Crystal; System; Method; Remark; Result
Q³ α-cristobalite SiO2(101) surface (4.9 SiOH nm⁻²); "band of the rock of CH3 bonded to N (the 4th highest in wavenumber of 4 such; 3 modes per cell) at the reacting site after the step Hf-O-H* + SiH(NMe2)3 → Hf-O-SiH(NMe2)2* + HNMe2 (earlier: HfCl4 binds at O-H and loses Cl as HCl, then H2O replaces the grafted group's Cl with OH, releasing HCl (three times)), cell area 1.6 nm²"; DFT (PBEsol); "not checked against measurements; the product may have lower forms"; infrared intensity (per cell, field normal to the surface) 4.8 km/mol
amorphous Al2O3 slab bearing 7.2 OH per square nanometer of surface; band of the O-H stretch of OH bonded to Al and Hf (one mode per cell) at the reacting site after the step O-H* + HfCl4 → O-HfCl3* + HCl, cell area 1.1 nm²; DFT (PBEsol); "not checked against measurements; one small patch, and a learned potential made the glass; other bonds also changed, which the equation doesn't show; the product may have lower forms; rough, from few k-points"; infrared intensity (per cell, summed over both in-plane directions) 77 km/mol